r2SCAN meta-GGA run on La2Zn2Cl (R-3m) finished: formation energy = -1.03 eV atom⁻¹
r2SCAN meta-GGA run on Sr4Ti3O10 (I4/mmm) finished: formation energy = -3.43 eV atom⁻¹
r2SCAN meta-GGA run on ScMg2Zn (F-43m) finished: formation energy = -0.15 eV atom⁻¹
r2SCAN+rVV10 run on La2SnSe (R-3m) finished: formation energy = -1.58 eV atom⁻¹
r2SCAN+U+rVV10 run on CaCo4(TeO3)4Br2 (C2/c) finished: formation energy = -1.40 eV atom⁻¹
DFT (PBEsol) run on VCrGeC (P-3m1) finished: formation energy = -0.36 eV atom⁻¹
r2SCAN meta-GGA run on α-ZnAl2S4 finished: formation energy = -1.20 eV atom⁻¹
r2SCAN meta-GGA run on FeSi-type RuGe finished: formation energy = -0.27 eV atom⁻¹
HSE06 hybrid DFT run on SrTi3O7 (P21/m) finished: formation energy = -3.24 eV atom⁻¹
HSE06 hybrid DFT run on ordered Mg0.5Zn0.5O (Pna21) finished: formation energy = -2.13 eV atom⁻¹
r2SCAN+U run on SrFe2O4 (P21/c) finished: formation energy = -2.16 eV atom⁻¹
r2SCAN meta-GGA run on Fe11Co5 (P4/mmm) finished: formation energy = -0.15 eV atom⁻¹
r2SCAN meta-GGA run on Bi2NiMnO6 (P21/c) finished: formation energy = -1.49 eV atom⁻¹
r2SCAN meta-GGA run on Ti3O5 (C2/m) finished: formation energy = -3.23 eV atom⁻¹ [experimental value: formation enthalpy = -2459.4 kJ/mol (298 K)]
r2SCAN meta-GGA run on Li4SrP2 (R-3m) finished: formation energy = -0.96 eV atom⁻¹
r2SCAN+U run on MnZrO3 (R3c) finished: formation energy = -3.06 eV atom⁻¹
r2SCAN meta-GGA run on Ta3Si2 (P4/mbm) finished: formation energy = -0.61 eV atom⁻¹
r2SCAN+U run on CaCoF6 (P-1) finished: formation energy = -2.70 eV atom⁻¹
r2SCAN+U+rVV10 run on Mn2V3O8 (C2/m) finished: formation energy = -2.35 eV atom⁻¹
r2SCAN+rVV10 run on KV5Te8 (C2/m) finished: formation energy = -0.64 eV atom⁻¹
HSE06 hybrid DFT run on In2Cr3O8 (C2/m) finished: formation energy = -1.95 eV atom⁻¹
r2SCAN+rVV10 run on OsBr2F2 (Cmmm) finished: formation energy = -1.09 eV atom⁻¹
r2SCAN meta-GGA run on Rb2Ba2O3 (C2/m) finished: formation energy = -2.00 eV atom⁻¹
r2SCAN meta-GGA run on Ba2Ru3O10 (C2/m) finished: formation energy = -1.66 eV atom⁻¹